Pr₃AlN (space group Pm3̄m)
functional: r2SCAN+rVV10
modulus of rigidity: 56.0 GPa
Young's modulus E: 136 GPa
lateral contraction ratio ν: 0.22
density: 6.06 g/cm^3
inverse volume compressibility: 80.5 GPa
A_U: 0.11

Ca₂YS₃ (space group Immm)
functional: DFT (r2SCAN)
modulus of rigidity: 50.2 GPa
Young's modulus E: 123 GPa
lateral contraction ratio ν: 0.22
density: 3.31 g/cm^3
inverse volume compressibility: 73.3 GPa
A_U: 0.58